KAuSe2 in P4/mbm, No. 127 / r²SCAN+rVV10 / rms displacement along one axis at 298 K (K) 0.150 Å / rms displacement along one axis at 298 K (Au) 0.112 Å / rms displacement along one axis at 298 K (Se) 0.121 Å
silver gallium telluride in R3m, No. 160, calculated at 300 K / r²SCAN+rVV10 (remark: metallic, and in good metals electrons carry most of the heat; the lattice part leaves out scattering by electrons, so may be too high) / lattice thermal conductivity (a) 1.7 W/(m K) / lattice thermal conductivity (b) 1.7 W/(m K) / lattice thermal conductivity (c) 1.2 W/(m K) [measured: AgGaTe2 (chalcopyrite, I-42d): thermal conductivity = 1 W/(m K) (300 K)]
α-BiBr in C2/m, at 300 K / r²SCAN+rVV10 / cubic forces at classical thermal displacements percent of harmonic 21 / four phonon percent of heat carrying phonons scattering 18 / tunnelling percent of conductivity 12
Sr3Mn2O8 in R-3m / r²SCAN+U and HSE06 (remark: has imaginary modes) / electronic permittivity 3.72 / refractive index 1.93 / birefringence 0.002 / reflectance below the gap 0.101 / electronic polarisability 20.2 Å³ per formula unit / highest polar longitudinal frequency 937 cm-1